r²SCAN with HSE06 band edges predicts that an O vacancy defect (Vac(O)) in double perovskite NaLaMgTeO6 (2e site (0.81, 0.25, 0.99)) (remark: further charges may be stable; By its imaginary polar vibration the perfect crystal would distort at 0 K, and these numbers are for the undistorted form) has an emission bandwidth at 300 K for hole capture by a center of charge 0 of 0.72 eV. r²SCAN+rVV10 with HSE06 band edges gives an As-on-In antisite defect (As(In)) in chalcopyrite In0.5Ga0.5As an emission bandwidth at 300 K for hole capture by a center of charge 0 of 0.19 eV. r²SCAN+rVV10 with HSE06 band edges predicts that a Hg vacancy defect (Vac(Hg)) in ordered Hg0.25Cd0.75Te in P-43m, #215 (remark: further charges may be stable) has a free-to-bound emission linewidth at 300 K (electron capture in charge state -1) of 0.33 eV. r²SCAN with HSE06 band edges gives P vacancy in chalcopyrite MgSiP2 in I-42d an emission bandwidth at 300 K for hole capture by a center of charge 0 of 0.31 eV. r²SCAN with HSE06 band edges gives a Sb atom occupying a Sn lattice site (Sb(Sn)) in SnB4O7 in Pmn2_1, #31 (remark: further charges may be stable) an emission bandwidth at 300 K for hole capture by a center of charge 0 of 0.74 eV. r²SCAN with HSE06 band edges predicts that Bi on W's site in Bi2W2O9 in Pbcn has a free-to-bound emission linewidth at 300 K (electron capture in charge state 0) of 0.68 eV. r²SCAN with HSE06 band edges gives a Si atom occupying a N lattice site (Si(N)) in α-P3N5 in C2/c, #15 (at (0.14, 0.36, 0.9), Wyckoff 8f) a free-to-bound emission linewidth at 300 K (electron capture in charge state 0) of 0.65 eV. r²SCAN+rVV10 with HSE06 band edges gives P on Si's site in Cu2MgSiTe3S in Cm a free-to-bound emission linewidth at 300 K (electron capture in charge state +1) of 0.24 eV.